Calculated properties

TiGeAs (P4/nmm), interstitial O by DFT-r2SCAN -> binding energy of one added O atom 1.21 eV, volume that one added O atom takes up 14.7 Å³, change of the cell's net moment with one O atom added 0.00 μB
NdCuCl4 (I4_1/a, #88) by r²SCAN+rVV10 -> density 4.20 g/cm³, energy above competing phases 35 meV/atom
platinum disulphide (P-3m1, #164) by HSE06+D3 -> calculated least direct gap 1.42 eV, density 8.42 g/cm³, energy above competing phases -47 meV/atom [expt.: density = 7.85 g/cm³ (hexagonal, 298 K)]
MgAs (Pbca, #61), (012) facet by DFT-r2SCAN -> surface energy 0.67 J/m²
MgHg2Te3 (P3m1, #156) by r²SCAN+rVV10 -> shear modulus 13 GPa, Young's modulus 36 GPa
ordered Ba0.2Sr0.8O (R-3m, #166) by r²SCAN+rVV10 -> shear modulus 50 GPa, Young's modulus 126 GPa
CdSiTe3 (C2/m) by G0W0 from r²SCAN (with r²SCAN's spin-orbit coupling added) -> calculated least direct gap by G0W0 with spin-orbit coupling 0.96 eV, calculated excess of the least direct gap over the band gap by G0W0 with spin-orbit coupling 0.00 eV
calcium iron arsenide (I4/mmm, #139) by DFT-r2SCAN -> bulk modulus 62 GPa